At the PET-OMat-S (machine-learned potential) level, GaAl2B2As5 (R3m) (remark: without LO-TO splitting) shows a highest optical phonon frequency at Γ of 653 cm⁻¹. At the r2SCAN meta-GGA level, Nb3CrC4 (Pm-3m) (+2% biaxial strain in the (001) plane) (remark: without LO-TO splitting) shows a highest optical phonon frequency at Γ of 617 cm⁻¹.